DFT results

Q: What does rev-vdW-DF2 give for CH₂N* → HCN* + H* on Ru(10-15) (remark: not checked against measurements)?
A: The reaction energy (each species adsorbed separately) is -0.49 eV.

Q: What does harmonic transition-state theory on r2SCAN+rVV10//rev-vdW-DF2 give for the reaction W((CH3)3CN)(N(CH3)2)2* → W((CH3)3CN)(N(CH3)2)* + N(CH3)2* on W(110) (remark: the same calculation in rev-vdW-DF2 missed its lab check on barriers)?
A: The log10 of the forward rate constant in s⁻¹ (200 °C) is 2.2, the log10 of the forward rate constant in s⁻¹ (300 °C) is 4.2, the log10 of the forward rate constant in s⁻¹ (400 °C) is 5.6 and the log10 of the backward rate constant in s⁻¹ (300 °C, per site at unit coverages) is -0.9.

Task: estimate the ωB97X-D3(BJ) result for gaseous SiCl2(SMe)⁺ (singlet, cation of: dichloro(methanethiolato)silicon).
Answer: Si-Cl distance (center to ligand) 1.961 Å, Si-S distance 2.012 Å, Cl-Si-Cl angle 118 degrees, smallest Cl-Si-S angle 119 degrees and largest Cl-Si-S angle 123 degrees

Task: estimate the rev-vdW-DF2 result for the reaction Ta((CH3)3CN)(CH3NCH2)(N(CH3)2)2* → Ta((CH3)3CN)(N(CH3)2)2* + CH3NCH2* on Al-terminated Al3Ta(110) (remark: the saddle has no imaginary mode on a rigid slab).
Answer: Ta-N distance in the transition state (breaking bond) 3.87 Å and zero-point correction to the forward barrier -0.06 eV